First-principles data

We ran r2SCAN meta-GGA on Sm₃WO₆(BO₃) (#173) (at T = 600 K) and found that its κ_L along a in a single 100 nm grain is 1.5 W m⁻¹ K⁻¹, its grain-interior phonon thermal conductivity parallel to b at 100 nm grain size is 1.5 W m⁻¹ K⁻¹ and its κ_L along c in a single 100 nm grain is 1.7 W m⁻¹ K⁻¹.
When SrGe₂P₂ (#105) (at T = 300 K) is calculated with r2SCAN meta-GGA, the κ_L along a in a single 100 nm grain is 1.1 W m⁻¹ K⁻¹, the grain-interior phonon thermal conductivity parallel to b at 100 nm grain size is 1.1 W m⁻¹ K⁻¹ and the κ_L along c in a single 100 nm grain is 1.0 W m⁻¹ K⁻¹.
We ran r2SCAN+rVV10 on Cd₂Sn₂SbAs₃ (#5) (at T = 300 K) and found that its κ_L along a in a single 100 nm grain is 2.3 W m⁻¹ K⁻¹, its grain-interior phonon thermal conductivity parallel to b at 100 nm grain size is 2.4 W m⁻¹ K⁻¹ and its κ_L along c in a single 100 nm grain is 2.6 W m⁻¹ K⁻¹.
When Ca₄TiN₄ (#2) (at T = 600 K) is calculated with r2SCAN meta-GGA, the κ_L along a in a single 100 nm grain is 2.4 W m⁻¹ K⁻¹, the grain-interior phonon thermal conductivity parallel to b at 100 nm grain size is 2.2 W m⁻¹ K⁻¹ and the κ_L along c in a single 100 nm grain is 2.3 W m⁻¹ K⁻¹.
We ran r2SCAN meta-GGA on Li₂GaAlSe₄ (#82) (at T = 600 K) and found that its κ_L along a in a single 100 nm grain is 2.5 W m⁻¹ K⁻¹, its grain-interior phonon thermal conductivity parallel to b at 100 nm grain size is 2.5 W m⁻¹ K⁻¹ and its κ_L along c in a single 100 nm grain is 3.3 W m⁻¹ K⁻¹.
When MgSnSb₂ (#122) (at T = 300 K) is calculated with r2SCAN+rVV10, the κ_L along a in a single 100 nm grain is 2.9 W m⁻¹ K⁻¹, the grain-interior phonon thermal conductivity parallel to b at 100 nm grain size is 2.9 W m⁻¹ K⁻¹ and the κ_L along c in a single 100 nm grain is 2.8 W m⁻¹ K⁻¹.
When TlCuZrS₃ (#63) (at T = 300 K) is calculated with r2SCAN meta-GGA, the κ_L along a in a single 100 nm grain is 2.4 W m⁻¹ K⁻¹, the grain-interior phonon thermal conductivity parallel to b at 100 nm grain size is 0.31 W m⁻¹ K⁻¹ and the κ_L along c in a single 100 nm grain is 1.9 W m⁻¹ K⁻¹.
When ErSF (#129) (at T = 600 K) is calculated with r2SCAN meta-GGA, the κ_L along a in a single 100 nm grain is 2.2 W m⁻¹ K⁻¹, the grain-interior phonon thermal conductivity parallel to b at 100 nm grain size is 2.2 W m⁻¹ K⁻¹ and the κ_L along c in a single 100 nm grain is 1.7 W m⁻¹ K⁻¹.
When RuOCl₂ (#71) (at T = 300 K) is calculated with r2SCAN+rVV10 (remark: These force constants put the top of the spectrum at 860 cm⁻¹, where frozen waves give 912, so the fit is doubtful), the κ_L along a in a single 100 nm grain is 27 W m⁻¹ K⁻¹, the grain-interior phonon thermal conductivity parallel to b at 100 nm grain size is 43 W m⁻¹ K⁻¹ and the κ_L along c in a single 100 nm grain is 1.1 W m⁻¹ K⁻¹.
We ran r2SCAN+U on NiSnF4 (P-1) (at 300 K) and found that its κ_L along a in a single 100 nm grain is 1.4 W m⁻¹ K⁻¹, its grain-interior phonon thermal conductivity parallel to b at 100 nm grain size is 1.4 W m⁻¹ K⁻¹ and its κ_L along c in a single 100 nm grain is 1.2 W m⁻¹ K⁻¹.
When BiIn₂TaO₈ (#65) (at T = 300 K) is calculated with r2SCAN meta-GGA, the κ_L along a in a single 100 nm grain is 7.6 W m⁻¹ K⁻¹, the grain-interior phonon thermal conductivity parallel to b at 100 nm grain size is 5.6 W m⁻¹ K⁻¹ and the κ_L along c in a single 100 nm grain is 10 W m⁻¹ K⁻¹.
When CdGa₄Sb₄S (#160) (at T = 300 K) is calculated with r2SCAN+rVV10, the κ_L along a in a single 100 nm grain is 6.6 W m⁻¹ K⁻¹, the grain-interior phonon thermal conductivity parallel to b at 100 nm grain size is 6.6 W m⁻¹ K⁻¹ and the κ_L along c in a single 100 nm grain is 3.1 W m⁻¹ K⁻¹.
When Ca4BiAsO (I4mm) (at 600 K) is calculated with r2SCAN meta-GGA, the κ_L along a in a single 100 nm grain is 1.4 W m⁻¹ K⁻¹, the grain-interior phonon thermal conductivity parallel to b at 100 nm grain size is 1.4 W m⁻¹ K⁻¹ and the κ_L along c in a single 100 nm grain is 0.83 W m⁻¹ K⁻¹.
When SrTiGe₂O₇ (#5) (at T = 600 K) is calculated with r2SCAN meta-GGA, the κ_L along a in a single 100 nm grain is 2.1 W m⁻¹ K⁻¹, the grain-interior phonon thermal conductivity parallel to b at 100 nm grain size is 1.5 W m⁻¹ K⁻¹ and the κ_L along c in a single 100 nm grain is 2.1 W m⁻¹ K⁻¹.
When CrVO4-type iron orthovanadate (at T = 300 K) is calculated with r2SCAN+U, the κ_L along a in a single 100 nm grain is 8.0 W m⁻¹ K⁻¹, the grain-interior phonon thermal conductivity parallel to b at 100 nm grain size is 5.8 W m⁻¹ K⁻¹ and the κ_L along c in a single 100 nm grain is 6.7 W m⁻¹ K⁻¹.
When matsubaraite (Sr₄Ti₅Si₄O₂₂) (#12) (at T = 300 K) is calculated with r2SCAN meta-GGA, the κ_L along a in a single 100 nm grain is 2.4 W m⁻¹ K⁻¹, the grain-interior phonon thermal conductivity parallel to b at 100 nm grain size is 4.6 W m⁻¹ K⁻¹ and the κ_L along c in a single 100 nm grain is 2.5 W m⁻¹ K⁻¹.
When Sr₆SeS₅ (#12) (at T = 300 K) is calculated with r2SCAN+rVV10, the κ_L along a in a single 100 nm grain is 4.6 W m⁻¹ K⁻¹, the grain-interior phonon thermal conductivity parallel to b at 100 nm grain size is 4.1 W m⁻¹ K⁻¹ and the κ_L along c in a single 100 nm grain is 4.7 W m⁻¹ K⁻¹.
We ran r2SCAN+U on MnPdTeO6 (P-31c) (at 300 K) and found that its κ_L along a in a single 100 nm grain is 9.6 W m⁻¹ K⁻¹, its grain-interior phonon thermal conductivity parallel to b at 100 nm grain size is 9.6 W m⁻¹ K⁻¹ and its κ_L along c in a single 100 nm grain is 3.7 W m⁻¹ K⁻¹.
We ran r2SCAN+rVV10 on Ba2CaAl2P4 (C2/m) (at 300 K) and found that its κ_L along a in a single 100 nm grain is 2.2 W m⁻¹ K⁻¹, its grain-interior phonon thermal conductivity parallel to b at 100 nm grain size is 4.1 W m⁻¹ K⁻¹ and its κ_L along c in a single 100 nm grain is 1.5 W m⁻¹ K⁻¹.
When MnPt₃Se₈ (#166) (at T = 300 K) is calculated with r2SCAN+rVV10, the κ_L along a in a single 100 nm grain is 14 W m⁻¹ K⁻¹, the grain-interior phonon thermal conductivity parallel to b at 100 nm grain size is 14 W m⁻¹ K⁻¹ and the κ_L along c in a single 100 nm grain is 0.93 W m⁻¹ K⁻¹.
We ran r2SCAN+rVV10 on CsErCdTe₃ (#63) (at T = 300 K) and found that its κ_L along a in a single 100 nm grain is 1.3 W m⁻¹ K⁻¹, its grain-interior phonon thermal conductivity parallel to b at 100 nm grain size is 0.38 W m⁻¹ K⁻¹ and its κ_L along c in a single 100 nm grain is 0.97 W m⁻¹ K⁻¹.
When NaNd₂RuO₆ (#14) (at T = 300 K) is calculated with r2SCAN meta-GGA, the κ_L along a in a single 100 nm grain is 2.1 W m⁻¹ K⁻¹, the grain-interior phonon thermal conductivity parallel to b at 100 nm grain size is 2.4 W m⁻¹ K⁻¹ and the κ_L along c in a single 100 nm grain is 2.0 W m⁻¹ K⁻¹.
We ran r2SCAN meta-GGA on Mg₂ZnWN₄ (#121) (at T = 600 K) and found that its κ_L along a in a single 100 nm grain is 10 W m⁻¹ K⁻¹, its grain-interior phonon thermal conductivity parallel to b at 100 nm grain size is 10 W m⁻¹ K⁻¹ and its κ_L along c in a single 100 nm grain is 7.2 W m⁻¹ K⁻¹.
We ran r2SCAN+U on lithium cobalt(II) phosphate (LiCoPO₄) (#15) (at T = 600 K) and found that its κ_L along a in a single 100 nm grain is 3.4 W m⁻¹ K⁻¹, its grain-interior phonon thermal conductivity parallel to b at 100 nm grain size is 3.1 W m⁻¹ K⁻¹ and its κ_L along c in a single 100 nm grain is 3.4 W m⁻¹ K⁻¹.